Li2Sc4HfV2N8 [Pc, no. 7], (100) surface plane by r2SCAN -> E_surf 0.43 J/m2
V4Pd [I4/m, no. 87], (210) surface plane by r2SCAN+rVV10 -> E_surf 2.94 J/m2
pseudobrookite Fe2TiO5, (110) surface plane by r2SCAN -> E_surf 0.94 J/m2
V12Cu3Ga5N4 [R3, no. 146], (3-2-12) surface plane by r2SCAN -> E_surf 2.53 J/m2
Co2MnSi [Imm2, no. 44], (010) surface plane by r2SCAN -> E_surf 1.94 J/m2
NaSrAs [P4/nmm, no. 129], (111) surface plane by r2SCAN -> E_surf 0.57 J/m2
V2Co3RhGa2 [Pn-3m, no. 224], (110) surface plane by r2SCAN -> E_surf 2.20 J/m2
FeScO3 [P63/mmc, no. 194], (10-11) surface plane by r2SCAN+U -> E_surf 1.41 J/m2